Simulation summary

α-aluminum(III) oxide, C–vacancy complex ($\mathrm{C_{O}}$–$\mathrm{Vac_{O}}$), charge 0, atom: Al with 4 O at 1.80 to 2.15 Å and 1 C at 1.87 Å, 1.9 Å from the defect by HSE06 ΔSCF on r2SCAN geometries (remark: such values missed their lab check, which had only other elements) -> Al 2p BE shift vs. pristine crystal -1.35 eV
wurtzite Al0.75Sc0.25N with B on 8.33% of the cation sites, (0001) film at +1% biaxial strain, one quasi-random Al32Sc12B4N48 cell by DFT (r2SCAN) (remark: the same calculation in r2SCAN+rVV10 missed its lab check) -> kt2 (electromechanical coupling) 19.1 %
amorphous InGaZnO$_4$ film surface with an areal OH density of 6.9/nm², full inhibitor layer of butanethiol (bound by BuSH + OH* → C4H9S* + H2O), 1.16 nm² cell, 5.2 molecules per nm² by r2SCAN+rVV10 (remark: one patch of a glass that a learned potential made; the slab has a lower form) -> mean surface-adsorbate S-Ga bond length 2.20 Å, mean surface-adsorbate S-In bond length 2.65 Å, mean surface-adsorbate S-Zn bond length 2.26 Å, average total Bader charge of the largest chemisorbed fragment of a molecule -0.42 e, inhibitor-induced change in the dipole moment of the cell, relative to the uninhibited surface, positive if its positive end points away from the surface 0.04 e Å
monoclinic HfO2 [P21/c], N on O's site next to interstitial H, charge -1, spin 1/2, on the O site with 3 Hf at a mean 2.08 Å, about C1 symmetry, nucleus: Hf with 7 O at 2.06 to 2.24 Å, 3.38 Å from the atom with the most spin by r2SCAN on HSE06 geometries (remark: hardly checked against measurements for such a metal; this charge is never the stable one; the orbital term is left out, and may be large; the isotropic part lacks core polarization) -> isotropic component of the ¹⁷⁷Hf hyperfine tensor 11.8 MHz, dipolar ¹⁷⁷Hf hyperfine coupling constant T (A∥ = a$_{iso}$ + 2T) -0.88 MHz
the gas-phase oxidative addition MoCl4 + H2 → MoH2Cl4 by ωB97X-D3(BJ) -> entropy of reaction at 298 K and 1 bar -124.2 J/(mol K), ΔZPE_rxn 18.1 kJ mol⁻¹
C in place of O with additional F near the interface of amorphous SiO$_2$ atop amorphous InGaZnO$_4$ in model 2, 2.0 Å into the amorphous InGaZnO4 from interface 1 by DFT (r2SCAN) (remark: one site in one model; includes a wider rearrangement of the stack; an unsure charge correction; not checked against measurements) -> reaction energy of passivation with F$_2$ as the atomic reservoir, E$_F$ at midgap of amorphous InGaZnO$_4$ (negative if exothermic) -2.20 eV, ΔE of the reaction defect + HF → passivated defect + 1/2 H$_2$ at E$_F$ = midgap of amorphous InGaZnO$_4$ (ΔE < 0 exothermic) 0.61 eV
TiAl [P4/mmm], slip by 1/2[1-10] on (111), under 3% tensile strain along the plane's normal, counting the work against that constant stress by DFT (r2SCAN) (remark: not checked against measurements) -> peak restoring shear stress from the GSFE curve, normal-only relaxation 9.75 GPa
molybdenite (moly disulfide) [P6$_3$/mmc, No. 194], As in an interstitial position by r2SCAN+rVV10 with HSE06 band edges (remark: a lower state may be missing; a charge may not be stable; a further charge may be stable) -> most positive stable charge 3 e
3.5 Si atoms per nm² between two hcp Ru(0001) crystals, listed from the bottom up, close-packed rows parallel by PBEsol + Landauer transport (remark: the same calculation in r2SCAN missed its lab check on sharp joins of pure metals; an idealized interface) -> area-specific resistance 0.456 fΩ m², average probability of electron reflection 43.5 %, G/A (Landauer) 0.9542 ×10¹⁵ S/m²
reaction Ti(N(CH3)2)3(NH2)(Cp)* → Ti(N(CH3)2)2(NH2)(Cp)* + N(CH3)2* on N/Ti-terminated TiN(100) by rev-vdW-DF2 (remark: this method missed its lab check) -> E$_a$ from the adsorbed reactant 0.55 eV
interstitial O$_2$ in amorphous In-Zn-O (In:Zn = 5:1), at a site beside a void where it rests at charge 0 as a triplet O2 molecule, with O bonded to In at 2.64 Å, and O bonded to In at 2.47 Å, Fermi level at the conduction band minimum, against O2 gas by HSE06 (relaxed in HSE06) (remark: a learned potential made the glass; not checked against measurements, and a related check on crystals missed; without dispersion; one site in one model) -> defect formation energy E^f[X^q] for q = 0 0.92 eV, defect formation energy E^f[X^q] for q = -1 0.25 eV
Cu$_6$BaAs$_2$ [P4/mmm, No. 123], r2SCAN structure by DFT-PBEsol -> ρ₀λ product along a (constant mean free path approximation) 13.4 ×10⁻¹⁶ Ω m², ρλ along the c axis at constant λ 24.8 ×10⁻¹⁶ Ω m², ρλ (constant λ, from direction-averaged σ) 15.9 ×10⁻¹⁶ Ω m²